First-principles data

When Pb5Sn2S4Se3 (Imm2) is calculated with r2SCAN, the lattice parameter a is 4.241 Å, the length of lattice vector b is 6.027 Å and the c is 30.09 Å. When an As-for-Se substitution (AsSe) in Na2MgSe2 (Ibam) (sublattice concentration 1/12) is calculated with r2SCAN, the lattice parameter a is 6.992 Å, the length of lattice vector b is 11.51 Å, the c is 6.287 Å, the average distance from the dopant site to its 7 nearest neighbors is 2.967 Å and the ΔV_atom/V_atom is 0.387 %. We ran PBEsol on a 2D slab of LiTa2S4 and found that its lattice parameter a is 3.319 Å and its vertical height h between the lowest and highest atoms is 9.536 Å. We ran PBE on a Zr-for-Sr substitution (ZrSr) in C14 SrMg2 (Zr doping level: 8.33%) and found that its lattice parameter a is 6.394 Å, its c is 10.31 Å, its average distance from the dopant site to its 16 nearest neighbors is 3.656 Å and its ΔV_atom/V_atom is -2.994 %. When a Sn-for-Ge substitution (SnGe) in PdNiGeSi (Pmm2) (Sn doping level: 25%) is calculated with PBEsol, the lattice parameter a is 3.318 Å, the length of lattice vector b is 3.318 Å, the c is 5.035 Å, the average distance from the dopant site to its 10 nearest neighbors is 2.694 Å and the ΔV_atom/V_atom is 3.310 %. We ran LDA on an Al-for-Si substitution (AlSi) (next to 5 Si and 5 W) in ordered WGe0.5Si1.5 (Aem2) (Al doping level: 16.7%) and found that its lattice parameter a is 9.087 Å, its length of lattice vector b is 4.542 Å, its c is 7.967 Å, its average distance from the dopant site to its 10 nearest neighbors is 2.643 Å and its ΔV_atom/V_atom is 1.270 %. We ran PBEsol on Ag3LiS2 (Ibam) and found that its lattice parameter a is 6.793 Å, its length of lattice vector b is 11.83 Å, its c is 6.183 Å, its D_calc is 5.277 g/cc, its avg. NN distance r_NN is 2.354 Å and its average distance between Li and its 4 nearest neighbours is 2.418 Å. We ran PBEsol on ordered In0.5Ga0.5As (P3m1) and found that its lattice parameter a is 4.143 Å and its c is 6.846 Å.